intermetallic NiRhAl$_2$ [P4/mmm, no. 123] by PET-OMat-S (machine-learned potential) => bulk modulus B 172 GPa
InAlO3 [R3m], +2.4% biaxial strain in the (0001) plane by DFT (PBEsol) => bulk modulus B 175 GPa
intermetallic NbWMo$_2$ [Cmmm, no. 65] by PET-OMat-S (machine-learned potential) => bulk modulus B 241 GPa
LaYSn6 [Fm-3m] by DFT (PBEsol) => bulk modulus B 64 GPa
O3-NaScO2 [R-3m] by DFT (PBEsol) => bulk modulus B 111 GPa
Nb3Al5 [P4/mmm] by r2SCAN meta-GGA => bulk modulus B 143 GPa
cadmium silver antimonide CdAgSb [F$\bar{4}$3m, no. 216] by DFT (PBEsol) => bulk modulus B 73 GPa
WTe$_2$ (tungsten(IV) telluride) [R3m, no. 160] by rev-vdW-DF2 => bulk modulus B 40 GPa